Computed values

| crystal | symmetry | theory | remark | net magnetization [μB/atom] | expt. |
|---|---|---|---|---|---|
| S3 Sn1 Tl2 | No. 63 | DFT-r2SCAN | - | 0.00 | - |
| Bi4 O11 Ta2 | No. 2 | DFT-r2SCAN | - | 0.00 | - |
| Rb3GaF6 | Fm-3m | r²SCAN+rVV10 | - | 0.00 | - |
| C14S4F8 | P21/c | r²SCAN+D4 | - | 0.00 | - |
| CsTlSe2 | I4/mcm | DFT-r2SCAN | - | 0.00 | - |
| VCoSb | F-43m | DFT-r2SCAN | - | 0.33 | saturation moment per atom 0.06 μB (C1_b half-Heusler) |
| As5 Co1 Ti10 | No. 97 | DFT-r2SCAN | - | 0.00 | - |
| O7 S3 Si2 Sm4 | No. 141 | DFT-HSE06 | 4f moments left out | 0.00 | - |
| Fe4Ni | Fmmm | DFT-r2SCAN | - | 2.29 | Fe0.8Ni0.2 (alloy): saturation moment per atom 2.22 μB |
| Mg2 P2 Zn1 | No. 156 | r²SCAN+rVV10 | - | 0.00 | - |
| SrLa2Y2O7 | Cmc21 | DFT-HSE06 | - | 0.00 | - |
| Na2NiSe2 | Cmc21 | DFT-r2SCAN | - | 0.00 | - |